| Crystal | Functional | Remark | Result |
|---|---|---|---|
| Zn atom adsorbed on the Rh(111) surface | rev-vdW-DF2 | this method missed its lab check | adsorption energy (negative if bound) -1.69 eV; formation energy (against Zn(s)) -0.59 eV |
| SiBr4 adsorbed on Si-terminated C49-TiSi2(021) (axes a < c < b) | rev-vdW-DF2 | this method missed its lab check on binding energies | harmonic free energy of adsorption at 10 Pa (200 °C) 0.83 eV; harmonic free energy of adsorption at 10 Pa (300 °C) 1.08 eV; harmonic free energy of adsorption at 10 Pa (400 °C) 1.33 eV |